DFT results

HSE06 run on chalcopyrite cadmium silicon arsenide in I-42d finished: calculated band gap = 1.44 eV; vs observed: band gap 1.55 eV (chalcopyrite, 298 K, direct)
HSE06 run on RbTlIn2Cl4 in P2/m finished: calculated band gap = 3.03 eV
r2SCAN+D3(BJ) run on monoclinic PtTa2Se6 in C2/m, 2D slab, 1 layer thick finished: calculated band gap = 0.00 eV
r2SCAN run on (001) orthorhombic CaLaSi2 surface in Cmcm, 16.4 Å thick film finished: calculated band gap = 0.00 eV
HSE06 run on (010) orthorhombic CaRh2B2 surface in Fddd, 6.9 Å thick film finished: calculated band gap = 0.00 eV
HISS run on (100) orthorhombic K2PdTe2 surface in Immm, 12.0 Å thick film finished: calculated band gap = 0.00 eV
r2SCAN+SOC run on tetragonal CaPdGa2Ge in I4mm finished: calculated band gap = 0.00 eV
HSE06 run on CoSbS in P21/c (remark: doubtful) finished: calculated band gap = 0.62 eV; vs observed: CoSbS (Pbca): band gap 0.69 eV (undoped, from high-temperature resistivity, Arrhenius fit of resistivity)
HSE06 run on (001) orthorhombic ScNiP surface in Pnma, 14.0 Å thick film finished: calculated band gap = 0.00 eV
HSE06 run on (100) tetragonal Ga5PAs2Sb2 surface in I-4m2, 6.2 Å thick film finished: calculated band gap = 0.46 eV
r2SCAN run on tetragonal Ta2AuAl in P4mm finished: calculated band gap = 0.00 eV
PBEsol run on (100) tetragonal CaCo2SiP surface in I4mm, 3.8 Å thick film finished: calculated band gap = 0.00 eV
PBEsol+DMFT run on (010) monoclinic Mn2TiSe4 surface in Cm, 3.5 Å thick film finished: calculated band gap = 1.76 eV
HSE06 run on tetragonal Zr4N5 in I4/m finished: calculated band gap = 0.00 eV
PBEsol0 run on Al5InSb6 in P31m finished: calculated band gap = 2.13 eV
HSE06 run on triclinic CsHg2TlTe3Se in P1 finished: calculated band gap = 1.92 eV